Simulation summary

Compound  Symmetry  Case  Functional  Remark  Result
Ga-Zn-O in the amorphous phase (Ga:Zn at. ratio 5:1)  -  Ga atom (bonded to 4 O at 1.81 to 1.92 Å), defect-free quenched configuration #8  HSE06 on r2SCAN geometries  such values missed their lab check; a learned potential made the glass  nuclear quadrupole coupling constant C_Q of ⁷¹Ga 16.0 MHz
Cl-precovered Mo(110) (5.3 Cl per nm²) with adsorbed N2H4  -  lateral cell area: 1.12 nm²  rev-vdW-DF2  this method missed its lab check on clean surfaces  adsorption energy relative to that on the clean surface (positive = destabilized) 0.27 eV
Al–As bond cleavage in AlCl2(H2O)-AsH2 (a cluster model of AlAs) by H3PO4 in aqueous solution  -  microsolvated by 3 extra waters, 1 mol/L etchant, metal binds the entering ligand first  PBE0-D3(BJ)/SMD//B3LYP-D4  this method missed its lab check; the metal has fewer neighbors than in many solids, so may react far more easily than its film; the metal may hold too few waters; ωB97M-V's barriers on metals are below measured ones  Gibbs energy of activation at 25 °C taken as the largest increase from the reactants or any preceding minimum 49.7 kJ mol⁻¹; per-bond log10 TST rate (rate in s⁻¹) for 1 M etchant at T = 25 °C 4.1
Al(C2H5)I* dissociating to Al(C2H5)* + I* on Al/Cu-terminated θ-CuAl2(101)  -  -  harmonic transition-state theory on RPBE//rev-vdW-DF2  -  log10 of the forward rate constant in s⁻¹ at 200 °C 9.8; log10 of the forward rate constant in s⁻¹ at 300 °C 10.2; log10 of the forward rate constant in s⁻¹ at 400 °C 10.5; log10 of the backward rate constant in site⁻¹ s⁻¹ at 300 °C and unit coverages 8.4
gaseous RuF2(NH2)  -  name: amidodifluororuthenium  G0W0@ωB97X-D3(BJ)//ωB97X-D3(BJ)  not checked against measurements; a ground state's spin is unsure  IE of occupied level 13, numbered from the top with degenerate levels merged 18.2 eV; IE of occupied level 14, numbered from the top with degenerate levels merged 27.7 eV; IE of occupied level 15, numbered from the top with degenerate levels merged 34.9 eV
monoclinic hafnium(IV) oxide  -  C_{O}–Si_{Hf} complex, on O bonded to 4 Hf at 2.20 Å on average, magnetization 0 μB per cell at charge +2 and 1 μB per cell at charge +1, not the lowest-energy form at charge +2  HISS + one-dimensional multiphonon theory with HSE06 coupling  it has rearranged away from the named sites; one charge is never the lowest (negative U); other routes probably dominate; depends on where the coupling is taken; such values missed their lab check badly, and real capture can be far faster  direct MPE electron capture cross section at 300 K (initial charge +2) 1.1e-24 cm²
amorphous In-Zn oxide (In:Zn = 5:1)  -  In atom (bonded to 5 O at 2.07 to 2.22 Å) (the higher in coupling of 2 such), defect-free, quenched sample 7  DFT (r2SCAN)  such values missed their lab check, which had only other elements; a learned potential made the glass  ¹¹⁵In nuclear quadrupole coupling constant (C_Q) 369 MHz; electric field gradient asymmetry parameter 0.38
alpha-gallium mononitride  -  point defect Re_{Ga}, q = +2, S = 2/2, n_def = 1×10²⁰ cm⁻³, without phonon–carrier scattering, orientational average  r2SCAN + T-matrix and Boltzmann transport  this method missed its lab check on dopants that give free carriers; the defect's scattering is probably a little low; leaves out scattering by the defect's spin or reorientation  lattice thermal conductivity κL at 200 K 126 W m-1 K-1; lattice thermal conductivity κL at 400 K 72.4 W m-1 K-1; lattice thermal conductivity κL at 600 K 54.0 W m-1 K-1
elemental ruthenium (Ru)  No. 194  ordered alloy with Rh substituting for 1 of 16 Ru atoms, P-6m2 Ru15Rh cell, zero net charge, [0001] tensile loading, transverse and shear stresses relaxed  DFT (r2SCAN)  -  E_strain at tensile strain ε = 10.9% 228.4 meV per atom; E_strain at tensile strain ε = 12.5% 279.9 meV per atom; E_strain at tensile strain ε = 15% 359.1 meV per atom
gaseous SnH2(NH2)  -  name: amidodihydridotin  G0W0@ωB97X-D3(BJ)//ωB97X-D3(BJ)  not checked against measurements  IE of occupied level 7, numbered from the top with degenerate levels merged 12.7 eV; IE of occupied level 8, numbered from the top with degenerate levels merged 16.2 eV; IE of occupied level 9, numbered from the top with degenerate levels merged 16.3 eV; IE of occupied level 10, numbered from the top with degenerate levels merged 16.7 eV; IE of occupied level 11, numbered from the top with degenerate levels merged 26.1 eV
amorphous In-Zn oxide (In:Zn = 2:1)  -  O atom (bonded to 2 In and 2 Zn; to 1 In and 2 Zn without the defect; 3.53 Å from the defect) at an O vacancy holding one H (charge +1; as H on metal; the missing O was bonded to 2 In and 1 Zn; nearest metals Zn at 1.8 Å, In at 2.1 Å, In at 2.6 Å, In at 3.7 Å and Zn at 3.8 Å)  HSE06 on r2SCAN geometries  such values missed their lab check; a learned potential made the glass; includes a lasting rearrangement of the glass  oxygen-17 quadrupolar coupling C_Q 5.45 MHz
Co grain-boundary diffusion in fcc Ir along the Σ5 (210)[001] symmetric tilt boundary  -  -  DFT (r2SCAN)  this method missed its lab check  energy of substitutional Co above the most favourable Co configuration there 0.00 eV; ΔE(Co_Ir–V_Ir) vs. the lowest-energy Co configuration there 1.29 eV; ΔE of the Co interstitial or interstitialcy vs. the most stable Co configuration there 0.73 eV
bare InP(110)  -  etch step *InCl2 + Cl2(g) → *InCl2-Cl + Cl (on 1 P), where Cl is shared with In (Cl2 splitting its Cl-Cl bond; once the site has reacted with 2 Cl2), 1.47 nm² cell  transition-state theory on HSE06-D3(BJ)//r2SCAN+rVV10  not checked against measurements; a barrierless path may exist; a higher saddle may lie on the way; a lower path may exist; the reference surface relaxed to a lower form; the saddle covers only a later part of the step  log₁₀ k at 25 °C (k in s⁻¹, from the initial state) -4.2; log₁₀ k at 250 °C (k in s⁻¹, from the initial state) 2.9; log₁₀ k at 600 °C (k in s⁻¹, from the initial state) 6.7
Ge–Se oxidation by H2O2(aq) in GeSe modeled as the GeH2(OH)-SeGeH3 cluster  -  3 further explicit waters, etchant at 1 mol/L, a second alternative to the lowest path found, multistep oxidation  ωB97M-V/C-PCM//B3LYP-D4  this method missed its lab check; probably too high, as this functional overestimates saddles with a long O-O bond  Gibbs energy of activation at 25 °C taken as the largest increase from the reactants or any preceding minimum 150.1 kJ mol⁻¹
Nb_4 on clean β-Si3N4(0001)  -  most favorable adsorption geometry found, cluster unreacted with the surface  r2SCAN+rVV10  this method missed its lab check; an atom lies within the surface; rests on an intact structure that is metastable against reacting with the surface; the surface is metastable, as it has a lower form  Eb/n relative to isolated adatoms (positive = attractive) -0.32 eV; E_detach (one atom to an isolated adatom) 0.07 eV
hydroxylated α-cristobalite SiO2(101) with 4.9 single silanols per nm²  -  reaction O-Fe(iPr-amd)* + NH3 → O-Fe(NH2)* + HiPr-amd (co-reactant's ligand exchange; following O-H* + Fe(iPr-amd)2 → O-Fe(iPr-amd)* + HiPr-amd; the grafted Fe is bonded to one O and one OH of the surface; iPr-amd = N,N'-diisopropylacetamidinato), lateral cell area of 1.63 nm²  RPBE//r2SCAN+rVV10  not checked against measurements  ΔE_ads before reaction (negative if bound) -0.47 eV; E(separated products) − E(separated reactants) 0.11 eV; ΔE_rxn from the separated reactants to the separated products, at the most favourable site found -0.06 eV; ΔE_rxn from the separated reactants to the adsorbed products, prior to desorption 0.03 eV; desorption energy of the gaseous product 0.08 eV